We ran r²SCAN on Er2Pd2Pb (space group P4/mbm) and found that its interband ε2 (3 eV) is 14 and its interband ε2 (5 eV) is 6.5.
When spinel calcium chromite is calculated with r²SCAN with spin–orbit coupling, the spin magnetisation is 0.85 T.
When BaCuAuGe2 (space group I-4m2) is calculated with r²SCAN, the volume is 21.5 Å³ per atom.
We ran r²SCAN on Ca2ZrPd9 (space group P4/mmm) and found that its colour CIELAB (L*) is 79, its colour CIELAB (a*) is -2, its colour CIELAB (b*) is 2 and its colour CIELAB (C*) is 3.
When TmBi2O4Cl (space group P4/mmm) is calculated with r²SCAN (remark: 4f levels left out), the gap slope with pressure is -19.3 meV/GPa, the calculated gap slope with log volume is 1.39 eV, the calculated least direct gap slope with log volume is 2.11 eV and the hydrostatic bulk modulus is 71.7 GPa.
We ran r²SCAN on V4AlC2S (space group P-6m2) and found that its electrons per atom (filled shells, V 3d) is 3.9, its band centre from the Fermi level (filled shells, V 3d) is -2.95 eV, its electrons per atom (filled shells, Al 3p) is 2.3, its band centre from the Fermi level (filled shells, Al 3p) is -3.31 eV, its electrons per atom (filled shells, C 2p) is 3.3 and its band centre from the Fermi level (filled shells, C 2p) is -4.73 eV.
We ran r²SCAN on TaPd3Pt4 (space group I4/mmm) and found that its field gradient Vzz (Ta) is -8.90 ×10²¹ V/m², its field gradient's asymmetry (Ta) is 0.00, its quadrupole coupling size (Ta) is 682 MHz and its highest NQR line (Ta) is 146 MHz.
We ran r²SCAN on YSc5Pd6 (space group Cmmm) and found that its field gradient Vzz (Y) is 0.34 ×10²¹ V/m² and its field gradient's asymmetry (Y) is 0.37.